Crystal	System	Method	Remark	log10(equilibrium coverage) of the molecularly adsorbed species at 250 °C, as a fraction of sites and with reactions neglected
amorphous SiO2 surface with an OH density of 4.1 nm⁻²	HfCl4 adsorbed on a full inhibitor layer of trimethoxy(propyl)silane (bound by Si(nPr)(OMe)3 + H* → SiC5H13O2* + CH4O; 2.8 per nm²), less one molecule per cell,, 1.45 nm² periodic slab, gas held at 10 Pa	transition-state theory on ωB97M-V//r2SCAN+rVV10	not checked against measurements; one patch of a glass that a learned potential made; the slab has a lower form; with estimated vibrations	-0.4